[Meep, on r2SCAN] Mn₃Pt₇ [C2/m]: WGP extinction ratio at 365 nm = 31.7 dB, wire-grid transmittance T at λ = 365 nm = 69 %
[HSE06+D3] Al₅O₁₂Tm₃ [Ia-3d]: volume = 10.3 A^3/atom
[HSE06, with r2SCAN's spin-orbit correction] Bi4O7 [P-1]: calculated energy gap of the photodiode's absorbing layer = 2.15 eV
[r2SCAN] AlAs₂Na₃ [Ibam]: G-modulus = 15 GPa, modulus of elasticity in tension = 38 GPa